Computed values

DFT-r2SCAN predicts that monoclinic Ta<sub>16</sub>Ca<sub>7</sub>TeO<sub>48</sub> (space group Cm) has a bulk modulus K of 154 GPa.

DFT-r2SCAN predicts that cubic ZnS (zinc sulfide) (space group Pa-3) has a bulk modulus K of 74 GPa. As measured, ZnS (phase not stated) has a bulk modulus of 76.3 GPa.

DFT-r2SCAN gives WP12O24 (space group P-1) a bulk modulus K of 39 GPa.

r²SCAN+U gives orthorhombic TiCoSbO<sub>6</sub> (space group Cmm2) a bulk modulus K of 235 GPa.

r²SCAN+U gives tetragonal NiO (nickel oxide) (space group I4/m) a bulk modulus K of 92 GPa. Experiment gives NiO (NaCl type, Fm-3m) a bulk modulus of 196 GPa (mean cation polyhedral modulus, equals crystal's by symmetry).

r²SCAN+rVV10 predicts that monoclinic Ta<sub>2</sub>Ba<sub>4</sub>K<sub>3</sub>Cs<sub>3</sub>O<sub>12</sub> (space group Cm) has a bulk modulus K of 64 GPa.

r²SCAN+rVV10 gives monoclinic SnSc<sub>2</sub>S<sub>4</sub> (space group C2/m) a bulk modulus K of 54 GPa.

r²SCAN+rVV10 gives triclinic TcIn<sub>30</sub>MgSe<sub>40</sub>S<sub>8</sub> (space group P1) a bulk modulus K of 42 GPa.

r²SCAN+U+rVV10 predicts that NiGa2O4 (space group Imma) has a bulk modulus K of 197 GPa.

r²SCAN+rVV10 gives orthorhombic ScYGe<sub>2</sub> (space group Amm2) a bulk modulus K of 93 GPa.

DFT-r2SCAN gives orthorhombic Mo<sub>2</sub>SnMnMg<sub>2</sub>Ba<sub>6</sub>O<sub>18</sub> (space group Immm) a bulk modulus K of 138 GPa.

DFT-r2SCAN predicts that ZnInSbO5 (space group Cmc21) has a bulk modulus K of 151 GPa.

DFT-r2SCAN gives tetragonal Al<sub>4</sub>C<sub>2</sub>SeS (space group I-4) a bulk modulus K of 115 GPa.

DFT-r2SCAN gives B3 beryllium telluride a bulk modulus K of 59 GPa. In experiments on BeTe (F-43m), the bulk modulus is 66.8 GPa.

DFT-r2SCAN predicts that tetragonal Sr<sub>5</sub>Ge<sub>3</sub> (space group P4/ncc) has a bulk modulus K of 32 GPa.

DFT-PBEsol predicts that rhombohedral Sc<sub>8</sub>RbCl<sub>8</sub> (space group R-3m) has a bulk modulus K of 22 GPa.

DFT-r2SCAN predicts that orthorhombic CdTi<sub>8</sub>B<sub>14</sub>Sb (space group Pmn2<sub>1</sub>) has a bulk modulus K of 201 GPa.

r²SCAN+rVV10 gives trigonal NbCrInO<sub>7</sub> (space group P-3) a bulk modulus K of 60 GPa.

DFT-r2SCAN gives monoclinic Sc<sub>4</sub>CsS<sub>6</sub> (space group P2<sub>1</sub>/m) a bulk modulus K of 42 GPa.

r²SCAN+rVV10 gives tetragonal Al<sub>2</sub>SrTe<sub>4</sub> (space group I422) a bulk modulus K of 29 GPa.

DFT-r2SCAN predicts that tetragonal Na<sub>7</sub>Be<sub>8</sub>MnSiO<sub>32</sub>As<sub>7</sub> (space group I-4) has a bulk modulus K of 71 GPa.

DFT-r2SCAN gives monoclinic RhMo<sub>2</sub> (space group P2<sub>1</sub>/m) a bulk modulus K of 277 GPa.

DFT-r2SCAN gives orthorhombic Ga<sub>2</sub>NiY (space group Cmcm) a bulk modulus K of 100 GPa.

DFT-r2SCAN gives monoclinic Zn<sub>2</sub>La<sub>4</sub>KGeAsO<sub>5</sub> (space group P2<sub>1</sub>/m) a bulk modulus K of 72 GPa.

r²SCAN+rVV10 predicts that Li2SrMo6Se6S2 (space group P1) has a bulk modulus K of 69 GPa.

r²SCAN+rVV10 predicts that monoclinic AlSr<sub>3</sub>N<sub>3</sub> (space group P2<sub>1</sub>/c) has a bulk modulus K of 89 GPa.

DFT-r2SCAN gives tetragonal GaIn<sub>12</sub>Ag<sub>5</sub>Zr<sub>30</sub> (space group I422) a bulk modulus K of 104 GPa.

DFT-r2SCAN gives orthorhombic GaBe<sub>2</sub>Ge<sub>2</sub>N<sub>5</sub> (space group C222<sub>1</sub>) a bulk modulus K of 205 GPa.

DFT-r2SCAN predicts that FeCoGaGe (space group F-43m) has a bulk modulus K of 149 GPa.

DFT-r2SCAN gives orthorhombic Sn<sub>2</sub>Zn<sub>7</sub>Mg<sub>2</sub>TeO<sub>16</sub> (space group C222<sub>1</sub>) a bulk modulus K of 157 GPa.

DFT-r2SCAN gives orthorhombic AlY<sub>10</sub>Ge<sub>5</sub> (space group Amm2) a bulk modulus K of 71 GPa.

DFT-r2SCAN predicts that Ag7Ga6Te13 (space group C2221) has a bulk modulus K of 46 GPa.